Calculated properties

Compound, Symmetry, Method, Result
Ti3S5Se, #8, r2SCAN+rVV10, density 3.569 g/cm³; mean distance to the nearest neighbour 2.419 Å; lattice constant a 13.07 Å; lattice constant b 3.431 Å; lattice constant c 8.323 Å; β of the conventional cell 107.3 °
PtSi3C3Sn, #6, r²SCAN, density 6.595 g/cm³; mean distance to the nearest neighbour 1.973 Å; lattice constant a 5.753 Å; lattice constant b 3.218 Å; lattice constant c 5.922 Å; β of the conventional cell 94.54 °
GaNi2Pd, #123, r²SCAN, density 9.865 g/cm³; mean distance to the nearest neighbour 2.580 Å; lattice constant a 3.649 Å; lattice constant c 3.710 Å; mean distance from the Ga site to its 12 nearest neighbours 2.595 Å
Hf2GeN, #194, r²SCAN, density 12.13 g/cm³; mean distance to the nearest neighbour 2.388 Å; lattice constant a 3.241 Å; lattice constant c 13.35 Å; mean distance from the Hf site to its 3 nearest neighbours 2.250 Å
Cu2CoPt6W3, #65, r²SCAN, density 18.32 g/cm³; mean distance to the nearest neighbour 2.694 Å; lattice constant a 3.917 Å; lattice constant b 11.75 Å; lattice constant c 7.516 Å; mean distance from Cu to its 12 nearest neighbours 2.710 Å
Mo5Ta2Ti, #139, r²SCAN, density 11.44 g/cm³; mean distance to the nearest neighbour 2.757 Å; lattice constant a 6.366 Å; lattice constant c 6.371 Å; mean distance from the Mo site to its 8 nearest neighbours 2.757 Å
CaPdAgZn, R3m, r²SCAN, density 6.420 g/cm³; mean distance to the nearest neighbour 2.707 Å; lattice constant a 4.441 Å; lattice constant c 14.52 Å; mean distance from the Ag site to its 10 nearest neighbours 2.897 Å
CsAgAsCl6, C2, r²SCAN, density 2.880 g/cm³; mean distance to the nearest neighbour 2.515 Å; lattice constant a 7.080 Å; lattice constant b 11.45 Å; β of the conventional cell 94.01 °; mean distance from the Cs site to its 6 nearest neighbours 3.494 Å
ScSeH, #187, r²SCAN, density 4.954 g/cm³; mean distance to the nearest neighbour 2.320 Å; lattice constant a 3.612 Å; lattice constant c 3.706 Å; mean distance from the Se site to its 12 nearest neighbours 2.790 Å
Sc4GaAlN6, Amm2, HSE, density 4.710 g/cm³; mean distance to the nearest neighbour 2.127 Å; lattice constant a 4.409 Å; lattice constant b 4.397 Å; lattice constant c 13.12 Å; mean distance from the Ga site to its 6 nearest neighbours 2.207 Å
SnGa2MgAs4, #121, r²SCAN, density 4.812 g/cm³; mean distance to the nearest neighbour 2.509 Å; lattice constant a 5.842 Å; lattice constant c 11.77 Å; mean distance from the Mg site to its 4 nearest neighbours 2.576 Å
AlPdRh2, #123, r²SCAN, density 10.12 g/cm³; mean distance to the nearest neighbour 2.673 Å; lattice constant a 3.907 Å; lattice constant c 3.649 Å; mean distance from the Pd site to its 8 nearest neighbours 2.673 Å
CaNiC2, Amm2, r²SCAN, density 4.074 g/cm³; mean distance to the nearest neighbour 1.828 Å; lattice constant a 3.680 Å; lattice constant b 4.524 Å; lattice constant c 6.011 Å; mean distance from the Ca site to its 14 nearest neighbours 2.818 Å
CuZn4, #139, r²SCAN, density 8.041 g/cm³; mean distance to the nearest neighbour 2.628 Å; lattice constant a 2.695 Å; lattice constant c 18.49 Å; mean distance from the Zn site to its 12 nearest neighbours 2.681 Å
CaAu3B, P-6m2, r²SCAN, density 11.92 g/cm³; mean distance to the nearest neighbour 2.504 Å; lattice constant a 5.592 Å; lattice constant c 3.302 Å; mean distance from the Au site to its 2 nearest neighbours 2.323 Å
ordered AgCuAl3.5In0.5, #42, r²SCAN, density 5.055 g/cm³; mean distance to the nearest neighbour 2.512 Å; lattice constant a 8.317 Å; lattice constant b 8.326 Å; lattice constant c 12.27 Å; mean distance from In to its 10 nearest neighbours 2.855 Å